## gaseous ZnMeCl, name: chloro(methyl)zinc
binary-encounter-Bethe (BEB) theory on Hartree-Fock orbitals with an ωB97M-V threshold results
remark: not checked against measurements
maximum total ionisation cross section by electron impact: 8.83 Å²
electron energy E_max at peak ionization cross section: 75 eV

## aluminium nitride (P6_3mc), wurtzite structure, in compression along [0001], other stresses relaxed
r²SCAN results
ρv² of the softest acoustic phonon as q → 0 (compressive strain ε = 8%): 27.2 GPa

## monoclinic ZrO2 (P21/c) alloyed with Ti at 6.25% of the metal sites, clamped to the polar phase's (001) plane at -1% biaxial strain, in its own lowest orientation, one quasi-random Zr30Ti2O64 cell
r²SCAN results
remark: not checked against measurements
smallest of the three pseudocubic lattice parameters: 5.002 Å
length of the middle pseudocubic axis: 5.235 Å
max(a_pc, b_pc, c_pc): 5.327 Å

## bare RuAl(110), C atom (bonded to H and 2 C; one of 2 alike) of intact adsorbed Pt(MeCp)Me3, coverage 1.00 per nm²
r2SCAN+rVV10 results
remark: partly dissociated, with a bond stretched by over 18%; at best metastable, as a reacted form is lower
carbon–hydrogen bond length: 1.08 Å
shortest C–C bond: 1.37 Å
max. C-C bond distance: 1.45 Å
vertical distance above the highest heavy atom of the adsorbate-free surface: 3.0 Å

## wurtzite ZnO with Mg on 16.7% of the cation sites, (0001) film at -2% biaxial strain, one quasi-random Zn40Mg8O48 cell, lowest unconstrained path found for polarization reversal in 48 formula units
LDA results
remark: not checked against measurements
polarization switching barrier: 72.0 meV per formula unit

## tetragonal (P42/nmc) ZrO2 with Al on 12.5% of the cation sites and compensating vacancies on 3.12% of the O sites, with the dopants filling adjacent cation planes in turn, normal to the polar phase's a axis, stress-free, Zr28Al4O62 cell
HSE06 results
remark: not checked against measurements; the tetragonal cell is distorted, and is tetragonal only on average
mean electronic dielectric constant: 4.45

## Σ33 (441)[1-10] symmetric tilt grain boundary in bcc Mo
LAK + Landauer transport results
remark: the same calculation in r2SCAN missed its lab check
specific resistance: 0.877 fΩ m²
mean electron reflectance: 49.8 %
ballistic Landauer conductance per unit area: 0.5673 ×10¹⁵ S/m²

## SiO2(101) surface in the α-cristobalite phase with a silanol number of 4.9 OH/nm² (single silanols), etch step (*O)SiF3 + COF2(g) → *OCOF + SiF4(g) (COF2 breaking the last Si-O back bond; once the site has reacted with 2 HF), 1.63 nm² cell
rev-vdW-DF2//r2SCAN+rVV10 results
remark: not checked against measurements
initial-state adsorption energy E_ad (negative for binding): -0.31 eV
reaction energy ΔE_r (free reactants → free products): -0.32 eV
energy of reaction for the most favourable site examined, with reactants and products at infinite separation: -0.40 eV
relative energy of the adsorbed product state (separated reactants = 0): -0.48 eV
E_des of the gaseous product: 0.16 eV

## bare monoclinic HfO2(-111), surface Hf atom (bonded to 6 O, and to F of the adsorbate; 0.9 Å below the adsorbate-free surface's top heavy atom; one of 2 alike) beside reacted hexafluorobutadiene (split into C4F5 (on Hf and O) and F (on Hf)), coverage 0.76 per nm²
HSE06 ΔSCF on r2SCAN+rVV10 geometries results
remark: its lab check passed, but had no case like this; other products may be lower; less sure for a transition metal in a compound
XPS chemical shift of Hf 4f7/2 from the substrate component: 0.18 eV

## gold, Ni_Au center
RPBE results
remark: the same calculation in PBEsol missed its lab check
isotropic elastic dipole (positive for lattice expansion): -5.0 eV

## the gas-phase reaction SiH3(NHiPr) → SiH4 + HN=CMe2
transition-state theory on PBE0-D3(BJ) results
remark: not checked against measurements
log10 of the first-order rate coefficient at the high-pressure limit, in s⁻¹, at 200 °C: -19.4
log10 of the first-order rate coefficient at the high-pressure limit, in s⁻¹, at 300 °C: -13.8
log10 of the first-order rate coefficient at the high-pressure limit, in s⁻¹, at 400 °C: -9.8

## amorphous InGaZnO4, O atom (bonded to 2 In and 2 Zn; 3.67 Å from the defect) at interstitial H (charge -1; as H on metal; nearest metals Zn at 1.7 Å, In at 1.8 Å, Zn at 2.8 Å, In at 2.8 Å and Ga at 2.9 Å)
HSE06 on r2SCAN geometries results
remark: such values missed their lab check; a learned potential made the glass; usually not the lowest form at this charge
oxygen-17 quadrupolar coupling C_Q: -3.30 MHz

## reaction Ir(MeCp)(chd)* → Ir(cyclo[C(CH2)CHCHCHCH])(chd)* + H* on Ir(111) precovered with 7.4 O per nm², 1.61 nm² cell, chd: 1,3-cyclohexadiene
harmonic transition-state theory on optB88-vdW//rev-vdW-DF2 results
remark: the same calculation in rev-vdW-DF2 missed its lab check on clean surfaces' barriers; an adsorbed state may be short-lived; the barrier may be too high, as the path starts above the reactants' lowest state; may be too fast, as any rise to the separated fragments isn't counted
log10 of the forward rate constant in s⁻¹ at 200 °C: 0.3
log10 of the forward rate constant in s⁻¹ at 300 °C: 2.5
log10 of the forward rate constant in s⁻¹ at 400 °C: 4.1

## Li2AgAl (F-43m)
r2SCAN with spin–orbit coupling + Boltzmann transport results
remark: the same calculation in r2SCAN missed its lab check
EMFP at 295 K (ρλ product / phonon-limited resistivity): 13.3 nm
λ_e (current-weighted, T = 295 K): 13.9 nm

## bare Ru(0001), band of the rock of CH3 bonded to Ru and Si (mixed with the rock of CH3 bonded to Si; the highest in wavenumber of 3 such; one mode per cell) at the reacting site before the step Cl* + SiMe3* → SiMe3Cl (earlier: SiMe3Cl dissociates at its bond to Cl), 1.0 nm² cell
rev-vdW-DF2 results
remark: such values missed their lab check in r2SCAN+rVV10
ω_harm: 808 cm-1

## amorphous indium gallium zinc oxide with an atomic ratio of In:Ga:Zn = 1:4:1, In atom (bonded to 6 O; 3.81 Å from the defect) at an O vacancy holding two H (charge +2; as one H on metal and a hydroxyl; the missing O was bonded to 1 In and 2 Ga; nearest metals Ga at 1.6 Å, Ga at 2.0 Å, In at 2.6 Å, Ga at 3.2 Å and Ga at 3.3 Å)
LAK on r2SCAN geometries results
remark: such values missed their lab check, which had only other elements; a learned potential made the glass
C_Q (e²qQ/h) of ¹¹⁵In: -194 MHz